r2SCAN+rVV10 predicts that PbAs2Te4(20-1) surface in No. 11 has a surface energy γ of 0.27 J m-2.
DFT (r2SCAN) predicts that CsTi6Ge6Te6 in No. 69 has a total magnetic moment per atom of 0.00 Bohr magnetons per atom.
r2SCAN+rVV10 gives In2SeS2 in No. 164 a modulus of elasticity in shear of 22 GPa and a tensile modulus of 56 GPa.
r2SCANh gives CdGaPS in No. 160 a cell volume per atom of 22.4 Å³ per atom.
hybrid DFT (HSE06) gives kyanite (Al2SiO5) in No. 2 (temperature: 300) a phonon thermal conductivity in the direction of highest conductivity at 300 K from HSE06 Boltzmann transport calculations of 25.31 W/m·K, a Tr(κL)/3 of the isotope-pure crystal at 300 K from the phonon Boltzmann equation with HSE06 of 22.10 W/m·K, a HSE06-BTE ratio of four-phonon to total scattering for heat-conducting modes at T = 300 K of 2.1 %, a cutoff MFP giving half of the total lattice thermal conductivity at 300 K by the BTE with the HSE06 hybrid functional of 81.7 nm, a HSE06 lattice thermal conductivity in the a direction at 300 K from the phonon BTE of 20.42 W/m·K and a κ_lat along the b axis at 300 K from the phonon Boltzmann equation in HSE06 of 22.88 W/m·K. Measurements on it find a thermal conductivity of 17.4 W/(m K) (kyanite, polycrystal, 298 K).
r2SCAN+rVV10 with the gap of HSE06, with independent particles predicts that InSb3O6 in Pbca has an extinction coefficient κ of the film at a wavelength of 193 nm of 1.13 and a Re(ñ) of the film at 193 nm of 2.24.
DFT (r2SCAN) gives HfPd4Al in No. 139 a cell volume per atom of 15.2 Å³ per atom.
r2SCAN+rVV10, from the Fermi surface predicts that Hg4Sb2ONF12 in No. 216 has an average Drude plasma frequency of 2.34 eV.
DFT (r2SCAN) predicts that BeB2O4 in P21/c has a lattice thermal conductivity along the most conductive direction at 300 K (BTE, r2SCAN) of 132.50 W/m·K.
r2SCAN+rVV10 predicts that OF2(100) surface in No. 41 has a surface energy γ of 0.08 J m-2.
DFT (r2SCAN) predicts that Y2NiZn in No. 225 has a cell volume per atom of 20.8 Å³ per atom.
DFT (r2SCAN) predicts that Sr4IrO6(11-20) surface in No. 167 has an ionization potential (IP) of 2.41 eV.
r2SCAN+rVV10 predicts that ScZrTi in No. 187 has a bulk modulus B0 of 78 GPa.
strained cells' levels (r2SCAN, without spin-orbit coupling) predicts that Ag6Ge4Si6P12S in No. 217 (temperature: 900, bands: hse06, carriers: holes, doping: 19) has a valence-band deformation potential of 0.8 eV.
hybrid DFT (HSE06) predicts that rock-salt ZnO in Fm-3m has a HSE06 lattice thermal conductivity in the a direction at 300 K from the phonon BTE of 10.03 W/m·K, a κ_lat along the b axis at 300 K from the phonon Boltzmann equation in HSE06 of 10.03 W/m·K, a lattice thermal conductivity along the c axis at 300 K (BTE, HSE06) of 10.03 W/m·K, a cutoff MFP giving half of the total lattice thermal conductivity at 300 K by the BTE with the HSE06 hybrid functional of 45.1 nm, a Tr(κL)/3 of the isotope-pure crystal at 300 K from the phonon Boltzmann equation with HSE06 of 10.15 W/m·K and a HSE06-BTE ratio of four-phonon to total scattering for heat-conducting modes at T = 300 K of 19.0 %. When ZnO (P63mc) is measured, the thermal conductivity is 54 W/(m K) (single crystal, along c, 300 K). When ZnO (wurtzite, P63mc) is measured, the thermal conductivity is 60 W/(m K) (in the basal plane).
vdW-DF-cx predicts that Pt3Hf3Re8Se12S16 in No. 2 has a theoretical density of 7.68 g/cm3 and an energy above the lowest-energy combination of other phases of 32 meV per atom.